According to r2SCAN+rVV10, Pb4AtI7 (space group No. 8) has a mean atomic volume of 42.7 Å^3/atom.

According to GGA-PBEsol, InCu2Sb (space group No. 123) (remark: without LO-TO splitting) has a highest-frequency Γ mode without LO–TO splitting of 177 cm-1.

At the PET-OMat-S (machine-learned potential) level, PdPt2SbTe (space group No. 11) shows a GH of 21.07 GPa, a Young's modulus (Voigt–Reuss–Hill average) of 58.10 GPa, a ν (Hill average) of 0.379, a polycrystalline longitudinal sound velocity of 3.022 km/s, a vt (polycrystal) of 1.336 km/s and a Debye temperature ΘD from the average sound velocity of 162.8 K.

At the r²SCAN level, AgYF4 (space group No. 123) (on the lattice of AgSbF4) shows a strong-absorption onset (α = 10 μm⁻¹) of 6.165 eV, a power reflection coefficient at 589 nm of 5.316 %, a refractive index at 589 nm of 1.599, an extinction coefficient κ (λ = 589 nm) of 0.000, a refractive index at 193 nm of 1.799 and an extinction coefficient κ (λ = 193 nm) of 0.257.

At the SevenNet-l3i5 (machine-learned potential) level, V2Ta3Mo2C7 (space group No. 160) shows a mean atomic volume of 10.4 Å^3/atom.

At the GGA-PBEsol level, CsMnFeCl6 (space group No. 163) (remark: not the ground state) shows a magnetic moment of 1.03 μB/atom.

At the HSE level, TaWAs2 (space group No. 44) shows a computed energy gap of 0.00 eV.

According to HSE, ScBi (space group Pm-3m) (remark: doubtful) has a ⟨vF⟩ of 3.938 10⁵ m/s.

At the MACE-MPA-0 (machine-learned potential) level, Zr2MoAg (space group No. 123) shows a lowest zone-center optical phonon frequency (negative if imaginary) of 88.06 cm-1.

At the r2SCAN+rVV10 level, Hf3Fe4Al (space group No. 166) shows a computed energy gap of 0.00 eV.

At the DFT-LDA level, ReCo3 (space group No. 194) (on the lattice of ReIr3) (remark: doubtful) shows a density of states within about 0.2 eV of the Fermi energy of 1.247 states/eV per atom.

At the r²SCAN level, ordered Sn0.6Si0.4 (space group No. 160) (+0.8% uniaxial strain along [11-20]) shows a strain energy per atom of 0.317 meV/atom and a uniaxial stress (tension positive) of 0.596 GPa.

According to OFR2, Au2Co2TeO6 (space group No. 12) (+4.5% biaxial strain in the (010) plane) has a density of states within about 0.4 eV of the Fermi energy of 0.169 states/eV per atom, a spin polarization around the Fermi energy of -39.38 % and a maximum site-projected spin moment of 2.595 μ_B.

At the GGA-PBEsol level, La2YIn3Se6 (space group No. 12) shows a compression modulus of 40 GPa.

According to r2SCAN-L, In4Ga2N3As3 (space group No. 156) (+2.25% biaxial strain in the (0001) plane) has a density of states within about 0.4 eV of the Fermi energy of 0.121 states/eV per atom.

According to vdW-DF3-opt2, PbZrN2 (space group No. 166) has a GH of 96.04 GPa, a Young's modulus (Voigt–Reuss–Hill average) of 238.4 GPa, an elastic stiffness coefficient c11 of 302.6 GPa, an elastic stiffness coefficient c12 of 80.09 GPa and an elastic stiffness coefficient c13 of 77.92 GPa.